Simulation summary

| Formula | Space group | Case | Method | Voronoi spin population of the atom [electrons] |
|---|---|---|---|---|
| diamond cubic silicon | Fd3̄m | ruthenium interstitial, charge -1, spin 1/2, about D2d symmetry, nucleus: Si with 4 Si at 2.31 to 2.35 Å, 4.75 Å from the atom with the most spin, mean of 4 alike | r²SCAN on HSE06 geometries | -0.001 |